When monoclinic SiH$_2$Br$_2$ (C2/c) is calculated with r2SCAN+D3(BJ), the mean distance from the Si site to its 2 nearest neighbours is 1.469 Å.
We ran hybrid DFT (HSE06) on trigonal Ge$_3$Si$_2$C (P3m1) (+3% shear deformation between [11$\bar{2}$0] and [0001]) and found that its theoretical band gap is 0.00 eV.
When hexagonal BaMoSe$_3$ (P6$_3$/mmc) (P = 2 GPa) is calculated with DFT (r2SCAN), the volume is 25.3 Å³/atom.
When PdPtB (Fdd2) is calculated with vdW-DF-cx, the theoretical band gap is 0.00 eV.
When trigonal BaLaPd$_2$P$_2$ (P$\bar{3}$m1) is calculated with DFT (r2SCAN), the volume is 22.8 Å³/atom.
We ran DFT-PBEsol on tetragonal Sc$_5$IrIn$_4$ (P4/mmm) ((001)-plane biaxial strain: +1%) and found that its reflectance at 589 nm is 53.95 %, its refractive index at 589 nm is 3.159, its extinction coefficient at 589 nm is 3.185, its refractive index at 193 nm is 0.790 and its extinction coefficient at 193 nm is 2.277.
When monoclinic V$_3$Fe$_2$ (C2/m) is calculated with DFT-PBEsol, the density of states within about 0.4 eV of the Fermi level is 1.282 states/eV per atom, the shear modulus (Hill average) is 102.3 GPa, the Young's modulus (Hill average) is 269.3 GPa, the highest zone-centre vibration of the computed cell is 313.7 cm⁻¹, the Poisson's ratio (Hill average) is 0.317 and the longitudinal speed of sound in a polycrystal is 7.086 km/s.
When tetragonal FeNi$_{12}$Ag$_3$ (P4/mmm) is calculated with HSE12s (remark: doubtful: the cells may be in different spin or electronic states, so their differences needn't come from the stated change), the density of states within about 0.4 eV of the Fermi level is 0.357 states/eV per atom, the spin polarisation near the Fermi level is -39.91 % and the largest spin moment on one atom is 3.546 μB.